1. Ti₄WV₃C₄ (No. 160): rev-vdW-DF2 computed band-gap energy 0.00 eV
2. Ti₂Pt₂Ni₂InAl (No. 115), -0.5% [001] uniaxial strain: OFR2 N(E) within ~0.2 eV of E_F 0.773 states/eV per atom
3. L12 Pd₃Sn (No. 221), (111) biaxial strain, ε_∥ = +1.5%, ε_⊥ = 0: SG4 (remark: without LO-TO splitting) highest phonon wavenumber at q = 0 (without LO–TO splitting) 196 cm^-1
4. Ti₂Cu₂C (No. 166): r²SCAN out-of-plane (c-axis) ρλ product 19.38 10⁻¹⁶ Ω m²